HISS + one-dimensional multiphonon theory with HSE06 coupling gives an iron-on-zirconium substitution (FeZr) in monoclinic ZrO₂ [P2₁/c] (net spin 4 μB at charge 0 and 5 μB at charge -1) (remark: the spin is unsure; the host also self-traps holes; near or past the s-wave limit, so it only shows fast capture; such values missed their lab check badly, and real capture can be far faster) a direct multiphonon capture cross-section at 300 K (hole capture at charge -1) of 4e-14 cm².